First-principles data

r2SCAN predicts that the P-Ca pair (P<sub>N</sub>–Ca<sub>Ga</sub>) in gallium(III) nitride (remark: Ca_Ga–P_N can rearrange into a lower defect) has a metastable (1+/2+) defect level above the top of the valence band of -0.26 eV.
r2SCAN gives a neutral La monovacancy (V<sub>La</sub>) in trigonal BLaO<sub>5</sub>Si (P3<sub>1</sub>) (La-rich) an energy of formation with atoms fixed at their unrelaxed positions of 17.05 eV and a change in total magnetic moment of 1 Bohr magnetons.
r2SCAN predicts that a dilute solid solution of antimony in orthorhombic titanium monosilicide (Cmcm) (remark: it replaces Si) has a solution energy E<sub>sol</sub> at solute saturation of 1.62 eV and a volume change of 10.7 Å³ per solute atom.
r2SCAN gives hexagonal Ca<sub>3</sub>InNa<sub>3</sub>P<sub>4</sub>(21-30) surface (P6<sub>3</sub>mc) (top layer Na (out of NaCa), then Ca, Na (out of NaInP), P, P, NaCa, P, InP (out of NaInP), Ca (out of NaCa) and NaCa) an average surface stress (f<sub>xx</sub> + f<sub>yy</sub>)/2 (positive in tension) of -0.1 N/m.
r2SCAN predicts that the (130) surface of BaBiO2I (Cmcm) (ending in BaBiO2I over BaBiO2I) has a surface relaxation Δz of the outer Ba atoms (relative to the slab center, outward positive) of -0.21 Å, a surface relaxation Δz of the outer Bi atoms (relative to the slab center, outward positive) of -0.01 Å, a surface relaxation Δz of the outer O atoms (relative to the slab center, outward positive) of -0.17 Å and a surface relaxation Δz of the outer I atoms (relative to the slab center, outward positive) of 0.11 Å.
r2SCAN with HSE06 band edges predicts that a P substitutional on Si (P<sub>Si</sub>) in monoclinic Ca<sub>6</sub>K<sub>2</sub>O<sub>15</sub>Si<sub>4</sub> (P2/c) (site 4g at 0.27 0.25 0.93, in the growth that favours it most) has a formation energy (charge +1, Fermi level at VBM) of -3.33 eV and a formation energy (charge -1, Fermi level at VBM) of 8.58 eV.
r2SCAN+rVV10 with HSE06 band edges gives O vacancy in BiO(IO3) (Pca21) (site 4a at 0.12 0.22 0.39, in equilibrium with the phases into which the crystal would decompose) (remark: further charges may be stable) a formation energy (charge +2, Fermi level at VBM) of -1.54 eV, a formation energy (charge +1, Fermi level at VBM) of 0.21 eV and a formation energy (charge 0, Fermi level at VBM) of 1.47 eV.
HSE06 predicts that orthorhombic Cd<sub>2</sub>S<sub>3</sub>Zn(132) surface (Imm2) (top layer S, then Cd<sub>2</sub>ZnS, from the bulk band edges) has an electron affinity χ of 4.20 eV.